* gaseous Ga(NH2)(NHtBu)2⁻, doublet, anion of: amidobis(tert-butylamido)gallium: ωB97X-D3(BJ) (remark: the ion is at best metastable) lowest Hirshfeld spin population on one tert-butylamido ligand 0.10, highest Hirshfeld spin population on one tert-butylamido ligand 0.15